Calculated properties

r2SCAN+rVV10 shifted to the HSE06 gap run on C₆H₁₁AlCl₂O in #2 finished: long-wavelength limit of the optical refractive index n∞ = 1.61, electronic dielectric constant = 2.58, index of refraction n for 589 nm light = 1.62, zero-frequency electronic birefringence Δn(0) = 0.018, refractive-index anisotropy at 589 nm = 0.020, Abbe number Vd = 63
r2SCAN run on La₆Al₃S₁₄ in #143 finished: (ρλ)_max (worst transport axis) = 94.0 ×10⁻¹⁶ Ω m²